Calculations on the formation of Ga(NH$_2$)$_2$(NH$_3$)(OOH) and Ga(NH$_2$)$_3$(NH$_3$) from H$_2$O$_2$ and Ga(NH$_2$)$_2$(NH$_3$)(NHGa(NH$_2$)$_2$(NH$_3$)) in an aqueous medium (undissociated molecules at 1 mol/L in pure water, no explicit solvent) with ωB97M-V/SMD//B3LYP-D4 (remark: checked against only a few measurements) yield a G(products) − G(reactants) at 25 °C of -18.2 kJ mol⁻¹ and an electronic energy change of the reaction of -10.2 kJ mol⁻¹. Calculations on Mg,Ta co-doped antipolar orthorhombic Pbca ZrO$_2$ with 3.12% Mg and 6.25% Ta on the cation sites (stress-free, one quasi-random Zr29Ta2MgO64 cell) with HSE06 on r2SCAN+rVV10 geometries (remark: not checked against measurements) yield a ΔE$_{HOMO}$ relative to the polar Pca2_1 phase, aligned at the anions of -0.07 eV and a conduction band edge relative to that of the polar Pca21 phase, with levels aligned at the anions of -0.12 eV. With PBEsol on HSE06 geometries, we obtain for Sc on Hf's site next to interstitial Cu in monoclinic HfO2 (space group P21/c) (charge -1, spin 1/2, about C1 symmetry, nucleus: Hf with 7 O at 2.03 to 2.28 Å, 4.35 Å from the atom with the most spin) (remark: hardly checked against measurements for such a metal; this charge is never the stable one; the orbital term is left out, and may be large; the isotropic part lacks core polarization) an A$_{iso}$(¹⁷⁷Hf) of 47.8 MHz and a ¹⁷⁷Hf anisotropic hyperfine parameter b (A∥ = a + 2b) of 1.36 MHz. With ωB97M-V//ωB97X-D3(BJ), we obtain for gaseous TiCl3(OEt) (name: trichloro(ethoxo)titanium) (remark: not checked against measurements; unsure, as CCSD(T) disagrees) an electron affinity (adiabatic) of 2.41 eV and a vertical detachment energy (VDE) of the anion of 3.00 eV. Calculations on an O atom (bonded to 4 Zn; 3.32 Å from the defect) at an O vacancy (charge 0; the missing O was bonded to 2 In and 2 Zn; nearest metals In at 1.7 Å, Zn at 1.9 Å, Zn at 2.1 Å, In at 2.9 Å and Zn at 3.2 Å) in a-In-Zn-O (cation ratio In:Zn = 1:5) with HSE06 on r2SCAN geometries (remark: such values missed their lab check; a learned potential made the glass; it may ionize in a larger cell) yield an oxygen-17 quadrupolar coupling C_Q of -1.48 MHz. Calculations on a copper–vacancy defect pair (Cu$_\text{Zn}$–V$_\text{O}$) in ZnO (charge 0, spin 1/2, about Cs symmetry, nucleus: Zn with 3 O at 2.01 Å, 3.03 Å from the atom with the most spin, mean of 2 alike) with DFT-HSE06 (remark: this charge is never the stable one) yield a quadrupole coupling constant of ⁶⁷Zn of 3.32 MHz, an asymmetry of the EFG tensor of 0.77, an integrated spin magnetization in the atom's Voronoi volume of -0.003 electrons, a local s-channel spin population (PAW-sphere projection) of -0.001 electrons and a local p-channel spin population (PAW-sphere projection) of -0.001 electrons. Calculations on an O atom (neighbours Ga at 1.84 Å (which has 4 O), In at 2.10 Å (4 O), In at 2.14 Å (4 O); 3.48 Å from the defect) at an O vacancy (charge 0; the missing O was bonded to 3 In and 1 Zn; nearest metals In at 1.7 Å, Zn at 2.0 Å, In at 2.5 Å, In at 2.9 Å and In at 2.9 Å) in low-density a-InGaZnO$_4$ model with ρ = 5.53 g·cm⁻³ (1 eV broadening, energy scale calibrated to ZnO's measured peak) with r2SCAN with half a core hole (remark: not checked against measurements; a learned potential made the glass) yield an O K-edge XAS peak cross-section (1st of 3 peaks) of 1.21 Mb, a σ$_{peak}$ (O K-edge, 2nd of 3 peaks) of 0.72 Mb and an oxygen K-edge X-ray absorption cross section at peak 3 of 3 of 0.50 Mb. With ωB97X-D3(BJ), we obtain for gaseous MgCp(NEt2)⁺ (doublet, cation of: (cyclopentadienyl)(diethylamido)magnesium) a zero-point vibrational energy (ZPVE) of 6.051 eV. Calculations on F⁻-induced Ge-Si bond rupture with NH$_4$⁺ present in the GeH(SiH$_3$)$_2$-SiH$_3$ cluster model of SiGe in aqueous media (3 further explicit waters, etchant at 1 mol/L, its parts already together, direct path with no adduct) with r2SCAN-D4/SMD//B3LYP-D4 (remark: this method missed its lab check; ωB97M-V's barriers for Ge and SiGe are far above those from measured etch rates) yield a Gibbs free energy barrier at 25 °C (largest rise from the reactants or any preceding minimum) of 183.0 kJ mol⁻¹ and a log10(k$_{Eyring}$/s⁻¹) per bond at 25 °C with 1 mol/L pre-associated etchant of -19.3. With DFT-HSE06, we obtain for polar orthorhombic (Pca21) ZrO$_2$ with Tm on 6.25% of the cation sites and compensating vacancies on 1.56% of the O sites (stress-free, one quasi-random Zr30Tm2O63 cell) (remark: not checked against measurements) an average high-frequency dielectric constant ε$_∞$ of 4.61. With DFT-r2SCAN, we obtain for B interstitial at the coincidence-site-lattice interface between Al$_3$Sc(111) and N-terminated TaN(0001) with the WC structure (most stable interstitial site, one solute atom per 0.87 nm², matched at 1:4 surface cells, rotated by 0°, TaN strained by -1.6% and -1.6%) (remark: not checked against measurements; an idealized interface, with no sites tried inside the TaN) a solute segregation energy from a bulk interstitial position in Al$_3$Sc (negative for binding) of -0.02 eV. Calculations on an I atom (in I3Ti; bonded to Ti, and to Zr of the surface) of reacted TiI4 (split into I3Ti (on O and Zr) and I (on Zr)) on pristine monoclinic ZrO$_2$($\bar{1}$11) (coverage 0.75 per nm²) with PBEsol ΔSCF on r2SCAN+rVV10 geometries (remark: its lab check passed, but had no case like this; other products may be lower) yield an I 3d5/2 core-level binding energy (CLBE, from the surface's pre-adsorption vacuum level, aligned to one measured peak) of 624.60 eV. Calculations on interstitial O (charge -2; 3.2 Å into the amorphous Si3N4 from the interface; nearest its centre are O at 0.0 Å, Si at 1.6 Å and Si at 1.7 Å) in a stack of Si$_3$N$_4$ capped with SiO$_2$ with PBEsol on HSE06 geometries (remark: atoms' shifts narrowly missed their lab check; one small model of the interface; not converged with the cell's size) yield a defect-induced initial-state Si 2p core-level shift for one atom 1.6 Å from the defect center of -1.15 eV, a defect-induced initial-state Si 2p core-level shift for one atom 1.7 Å from the defect center of -1.36 eV, a defect-induced initial-state N 1s core-level shift for one atom 2.4 Å from the defect center of -1.39 eV, a defect-induced initial-state N 1s binding-energy shift for one atom 2.6 Å from the defect center (lower-valued of 2 site types at that distance) of -1.21 eV, an initial-state N 1s core-level shift (CLS) in binding energy due to the defect for a single atom at 2.6 Å from its centre (higher in value of 2 inequivalent sites there) of -1.10 eV and a defect-induced initial-state N 1s binding-energy shift for one atom 2.7 Å from the defect center (lower-valued of 2 site types at that distance) of -2.94 eV. Calculations on substitutional iron (Fe$_\text{C}$) in diamond (C) (charge -1, spin 1/2, about C3v symmetry, nucleus: C with 4 C at 1.49 to 1.55 Å, 2.64 Å from the atom with the most spin, mean of 3 alike) with PBEsol on HSE06 geometries yield a ¹³C Fermi contact term a of 16.5 MHz, a b(¹³C) (where A∥ = a + 2b) of 1.72 MHz and an integrated spin magnetization in the atom's Voronoi volume of 0.020 electrons. Calculations on a 2-atom Zn cluster on W(110), with half a layer of O in threefold hollows (2×1) (lowest flat-lying form) with r2SCAN+rVV10 yield a minimum intra-cluster Zn-Zn bond length of 2.61 Å, a d$_{min}$(O_surf) of 2.65 Å, a Σq_Bader over the cluster atoms of 0.28 e, a Hirshfeld-partitioned net spin moment on the supported cluster of 0.0 Bohr magnetons and a metal–support adhesion energy of the whole cluster, with the free cluster held in its adsorbed shape (positive if bound) of 2.61 eV. Calculations on the band of the Ge-H stretch of GeH bonded to three Ge (one mode per cell) beside the reacting site before the step PH3(g) → PH2* + H* (at two bonded surface atoms (bare Ge and bare Ge)) on otherwise hydrogen-terminated Ge(110) surface (1.4 nm² cell) with r2SCAN+rVV10 yield a mean bond length ⟨r⟩ of the stretching bonds of 1.550 Å and a Cartesian interatomic force constant along the bond of 14.3 eV/Å². Calculations on an In atom (bonded to 6 O; 3.19 Å from the defect) at interstitial H (charge +1; as a hydroxyl; nearest metals In at 2.7 Å, In at 2.7 Å, In at 2.7 Å, In at 3.2 Å and In at 3.2 Å) in amorphous In-Ga-Zn oxide (In:Ga:Zn = 10:1:1) with DFT-r2SCAN (remark: such values missed their lab check, which had only other elements; a learned potential made the glass; the structure isn't a minimum in HSE06) yield a ¹¹⁵In NMR quadrupolar coupling parameter C_Q of -104 MHz and an asymmetry η$_Q$ of the quadrupole coupling tensor of 0.42. Calculations on hydrolytic cleavage of the silicon–oxygen bond of the SiGe model compound SiH$_2$(GeH$_3$)-OH by H2O in an aqueous medium (3 further explicit waters, in pure water, associative path) with PBE0-D3(BJ)/SMD//B3LYP-D4 (remark: this method missed its lab check) yield a Gibbs free energy barrier at 25 °C (largest rise from the reactants or any preceding minimum) of 87.0 kJ mol⁻¹ and a lg(k/s⁻¹) per bond from Eyring theory in pure H2O at 25 °C of -2.5. Calculations on one impact of a neutral 25 eV Kr atom on Mo(110)-(2×1)-O, 0.5 ML O in threefold hollow sites (incident along the normal, aimed at a point 0.1 Å from the highest Mo atom, on a line that passes 1.77 Å from O 1.1 Å above the top and 1.78 Å from O 1.1 Å above the top, slab at 0 K, at the moment of the greatest force on the projectile) with PBEsol on r2SCAN geometries (remark: not checked against measurements; one trajectory, not a mean) yield a system potential energy measured from that of the unperturbed target and the free projectile of 13.79 eV. With r2SCAN ΔSCF on r2SCAN+rVV10 geometries, we obtain for a C atom (in C3H9Si; bonded to 3 H and Si; one of 3 alike) of reacted SiMe3(OMe) (split into C3H9Si (on N) and CH3O (on Ta)) on clean (100) facet of the cubic polymorph of TaN (distorted structure) (coverage 0.65 per nm²) (remark: not checked against measurements; the thin slab distorts; the surface is metastable, as it has a lower form; the slab is probably too thin, so it may be 0.4 eV off; other products may be lower) a core-level C 1s binding-energy shift (relative to C bonded to 3 H and Si in gaseous SiMe3(OMe), after adding the adsorbate-free surface's work function) of -1.40 eV, an initial-state part of the C 1s shift (relative to C bonded to 3 H and Si in gaseous SiMe3(OMe), after adding the adsorbate-free surface's work function) of 0.63 eV and a final-state (screening) part of the C 1s shift (relative to C bonded to 3 H and Si in gaseous SiMe3(OMe), after adding the adsorbate-free surface's work function) of -2.03 eV. With DFT-r2SCAN, we obtain for the 12 Ga atoms in amorphous oxide with a metal composition of In:Ga:Zn = 1:1:4 (defect-free, quenched sample 5) (remark: not checked against measurements; a learned potential made the glass) an rms deviation of per-atom initial-state Ga 1s shifts from their mean of 0.18 eV, a lowest Ga 1s core-electron binding energy (CEBE) shift from the site average in the initial-state picture of -0.32 eV and a most positive initial-state Ga 1s chemical shift from the average binding energy of these gallium atoms of 0.27 eV. With r2SCAN+rVV10, we obtain for the reaction O-H* + O-La(iPrCp)2* → (O)2La(iPrCp)* + iPrCpH (later ligand exchange; following O-H* + La(iPrCp)3 → O-La(iPrCp)2* + iPrCpH; the grafted La is bonded to one O and two OH of the surface) on hydroxylated hexagonal La$_2$O$_3$(0001) (10.0 OH nm⁻²) (1.20 nm² cell) (remark: not checked against measurements) a net reaction energy to the desorbed, separated products of 1.87 eV, a reaction energy to the separated products at the best site found of 1.81 eV, a ΔE$_r$ to the adsorbed product state, prior to desorption of 0.81 eV and a desorption energy of the volatile product of 1.06 eV. Calculations on Mo at the Σ27 (115)[1-10] symmetric tilt grain boundary in fcc Cu (substituting for Cu 2.0 Å from the boundary plane, one solute atom per 1.00 nm²) with DFT-r2SCAN (remark: this method missed its lab check) yield a solute segregation energy, referenced to a substitutional site in bulk Cu (negative values favour segregation) of -0.11 eV. Calculations on an O atom (in C5HF6O2, which has no bond to the surface; bonded to C; accepting 2 H bonds from O; one of 2 alike) of reacted hexafluoroacetylacetone (enol) (split into C5HF6O2 (with no bond to the surface) and H (on O)) on GaN(0001) with three OH and one H$_2$O per four outermost Ga atoms, one on each (coverage 0.95 per nm²) with r2SCAN ΔSCF on r2SCAN+rVV10 geometries (remark: its lab check passed, but had no case like this; the slab has an unscreened polarization field; the surface is metastable, as it has a lower form; the slab's own field lowers the top's lines by roughly 0.2 eV against the substrate's; other products may be lower) yield an O 1s core-level binding energy (CLBE, from the surface's pre-adsorption vacuum level, aligned to one measured peak) of 536.45 eV. With r2SCAN+rVV10, we obtain for the ligand transfer F* + SiHCl(CH3)2 → Cl* + SiHF(CH3)2, which hands Cl to a top In atom (originally bonded to 3 O and 3 F) on fluorinated bixbyite In$_2$O$_3$(111), F areal density 3.4 × 10¹⁴ cm⁻² (1.78 nm² cell) (remark: the reagent may bind far more strongly at the surface's O) a ZPE correction to the activation energy from the adsorbed state of 0.00 eV and a ZPE contribution to the adsorption energy of the unreacted adsorbed state of 0.03 eV. With DFT-r2SCAN, we obtain for an In atom (bonded to 5 O; to 6 O without the defect; 2.68 Å from the defect) at an O vacancy holding one H (charge +1; as H on metal; the missing O was bonded to 3 In and 1 Ga; nearest metals Ga at 1.9 Å, In at 2.1 Å, In at 2.3 Å, In at 2.7 Å and In at 3.6 Å) in a-In-Ga-O (cation ratio In:Ga = 1:2) (remark: not checked against measurements; a learned potential made the glass; without the cell's charged background, about 0.2 eV higher per unit of positive charge; with the core hole its sign may differ) an initial-state In 1s core-level shift (CLS) from the mean In binding energy in the defect-free film of 0.08 eV and an initial-state In 1s core-level binding energy shift relative to the same atom in the defect-free structure of -0.18 eV. Calculations on interstitial V in amorphous Ta$_{50}$C$_{25}$N$_{25}$ (relaxed from the largest voids, mean over sites) with DFT-r2SCAN (remark: not checked against measurements; a learned potential made the glass; an estimate, as the glass settled further at some sites; the glass settled further at some sites) yield a solution energy with bulk vanadium as the reference state of -0.77 eV. Calculations on the reaction Si-Si + H2S → Si-SH + H-Si of one molecule with one Si-Si bond in a-Si:H (10% H, H$_{12}$Si$_{108}$ cell) (at one 2.29 Å bond picked as typical, with the attacked Si bonded to 1 H and 3 Si, and the leaving Si to 4 Si at angles of 103°, 113° and 123° to the bond) with PBE0-D3(BJ) on r2SCAN+rVV10 geometries (remark: a learned potential made the glass; the attacked bond doesn't fully break) yield a computed supercell bandgap at the Γ point in the transition state of 2.10 eV and a computed E$_g$(Γ) of the product cell of 1.90 eV. Calculations on the gas-phase reaction Ti(NEt2)(OMe)3 → Ti(OMe)3 + NEt2 with a collision-limit estimate on PBE0-D3(BJ) (remark: not checked against measurements) yield a log10 of an upper bound on the high-pressure rate constant in s⁻¹ at 200 °C of -10.2, a log10 of an upper bound on the high-pressure rate constant in s⁻¹ at 300 °C of -4.9 and a log10 of an upper bound on the high-pressure rate constant in s⁻¹ at 400 °C of -1.1. With PBEsol ΔSCF on HSE06 geometries, we obtain for a Hf atom (bonded to 1 H at 2.02 Å and 7 O at 2.07 to 2.29 Å; bonded to the added H; 3.7 Å into the orthorhombic Hf0.5Zr0.5O2 from the interface) at interstitial H (charge -1; 4.2 Å into the orthorhombic Hf0.5Zr0.5O2 from the interface) in a stack of orthorhombic Hf$_{0.5}$Zr$_{0.5}$O$_2$(100)/amorphous SiO$_2$ stack (remark: atoms' shifts narrowly missed their lab check; one small model of the interface; the alloy is an ordered stand-in; the frozen core made Hf's shifts 21% too large in test molecules) a Hf 4f chemical shift relative to the same atom in the absence of the defect of -0.28 eV, a ΔE$_B$^initial(Hf 4f) vs. the same atom without the defect of -0.17 eV and a final-state contribution to the Hf 4f core-level shift relative to the same atom without the defect of -0.11 eV. Calculations on gold substituting for germanium (Au$_\text{Ge}$) in rutile GeO$_2$ (charge 0, spin 1/2, about C2h symmetry) with PBEsol on HSE06 geometries yield a total spin population on the Au atoms of 0.41 electrons, a total spin population on the Ge atoms of 0.02 electrons and a total spin population on the O atoms of 0.57 electrons. Calculations on CoH(PF$_3$)$_3$* dissociation into CoH(PF$_3$)$_2$* and PF$_3$* on Co(0001) with harmonic transition-state theory on r2SCAN+rVV10//rev-vdW-DF2 (remark: the same calculation in rev-vdW-DF2 missed its lab check on barriers) yield a log10 k$_{fwd}$ (s⁻¹) at 200 °C of 6.6, a log10 k$_{fwd}$ (s⁻¹) at 300 °C of 7.6, a log10 k$_{fwd}$ (s⁻¹) at 400 °C of 8.4 and a log10(k$_{rev}$/s⁻¹) at 300 °C, per site at unit coverages of 6.9.